{"formula": "PrNiRhAs2", "sg": "No. 129", "case": "compare: mixture", "xc": "RPBE", "remark": "4f moments left out", "largest atomic magnetic moment calculated with the RPBE functional [Bohr magnetons]": 0.00}
{"formula": "stillwellite-type CaBPO5", "xc": "r²SCAN", "net magnetic moment μ [μB per atom]": 0.0}
{"formula": "Mg3SiO", "sg": "No. 15", "xc": "evGW0", "calculated band gap [eV]": 1.6}
{"formula": "Pt4HgSn7", "sg": "P-43m", "xc": "r²SCAN", "shear modulus G [GPa]": 28, "Young's modulus [GPa]": 77}
{"formula": "Sc2TeSe2", "sg": "No. 70", "xc": "r²SCAN", "r2SCAN electronic dielectric constant": 9.53}
{"formula": "Ga2Se5", "sg": "No. 12", "case": "(20-1) facet", "xc": "r2SCAN+rVV10", "surface formation energy [J/m^2]": 0.1}
{"formula": "Ta7MoN8", "sg": "No. 189", "xc": "r²SCAN", "ρ_calc [g/cm3]": 13.55, "energy above the convex hull of competing phases [meV atom⁻¹]": 9, "energy of cohesion [eV/atom]": 7.48, "density of states at the Fermi level [per eV per atom]": 0.18}
{"formula": "MgF2", "sg": "No. 60", "xc": "r²SCAN", "net magnetic moment μ [μB per atom]": 0.0}